Calculated properties

Q: What does r²SCAN give for (10-11) cleavage of Be (space group P6_3/mmc, #194) (remark: this method missed its lab check; leaves out plastic flow and lattice trapping)?
A: The mode I critical stress intensity factor from the Griffith criterion, minimized over crack-front directions is 1.14 MPa m^0.5 and the mode I critical stress intensity factor from the Griffith criterion, maximized over crack-front directions is 1.16 MPa m^0.5.

Task: estimate the r²SCAN result for cleavage on the (110) plane of TiN (space group Fm-3m) (remark: this method missed its lab check; r2SCAN probably overstates the clean faces' magnetism; leaves out plastic flow and lattice trapping).
Answer: mode I critical stress intensity factor from the Griffith criterion, minimized over crack-front directions 1.52 MPa m^0.5 and mode I critical stress intensity factor from the Griffith criterion, maximized over crack-front directions 1.57 MPa m^0.5